First-principles data

a dielectric-dependent hybrid + SOC predicts that the AgNbO3/BiGa0.25Sc0.75O3 heterojunction, strained to SrTiO3 (001) has a VBO (first layer relative to the second layer) of -0.017 eV, a calculated bandgap of the first layer of 2.178 eV and a calculated bandgap of the second layer of 3.510 eV.

r2SCAN+rVV10 with HSE06 band edges predicts that rutile-type ZnF2(110) with a Fe(110) overlayer has a φBn of 1.59 eV.

dielectric-dependent PBE0 predicts that Tm2Zr2O7 on top of 4H-SiC (remark: a learned potential made the glass; 4f levels left out) has a calculated electronic band gap of the insulating layer of 5.835 eV.

r2SCAN with hybrid band edges predicts that Ge0.7Ta0.3O2.15 on top of Ge (remark: a learned potential made the glass; this method failed its lab check) has a CBO (insulator relative to the semiconductor) of 1.732 eV and a VBO (semiconductor relative to the insulator) of 4.478 eV.